{"formula": "amorphous InGaZnO4", "case": "O atom (bonded to 2 In, 1 Ga and 1 Zn; 3.74 Å from the defect) at an O vacancy holding two H (charge +2; as one H on metal and a hydroxyl; the missing O was bonded to 3 In and 1 Zn; nearest metals Zn at 1.7 Å, In at 2.2 Å, In at 2.3 Å, In at 2.5 Å and Zn at 3.0 Å)", "xc": "r2SCAN", "remark": "not checked against measurements; a learned potential made the glass; without the cell's charged background, about 0.2 eV higher per unit of positive charge; with the core hole its sign may differ", "initial-state O 1s binding-energy shift (relative to its element's mean in the defect-free film) [eV]": 0.95, "initial-state O 1s binding-energy shift (relative to the same atom without the defect) [eV]": 0.44}